Computed values

PBE run on BeZrN2 (P21/c) finished: computed energy band gap = 1.93 eV
r2SCANh run on chalcopyrite MgSnP2 finished: computed energy band gap = 2.29 eV
HSE06 run on SbAsF8 (P1) finished: computed energy band gap = 6.02 eV
r2SCAN run on Rb2Tl7Br9 (Amm2) finished: computed energy band gap = 2.61 eV
HSE06 run on NaAgP2S6 (C2) finished: computed energy band gap = 2.55 eV
r2SCAN+U+rVV10 run on RbVMoCl6 (P1) finished: computed energy band gap = 2.64 eV
HSE06 run on Sr3Nb2O8 (R-3m) finished: computed energy band gap = 5.82 eV
r2SCAN+rVV10 run on PbLu2Se4 (C2/m) finished: computed energy band gap = 2.22 eV
r2SCAN+rVV10 run on Zn2MnPd2O8 (C2/m) finished: computed energy band gap = 1.33 eV
PBE run on Ba3As2 (P-3m1) finished: computed energy band gap = 0.40 eV
DD-RSH-CAM with spin-orbit coupling run on RbK2As7 (P-1) finished: computed energy band gap = 2.52 eV
r2SCANh run on Sr2CuO2Br (R-3m) finished: computed energy band gap = 3.83 eV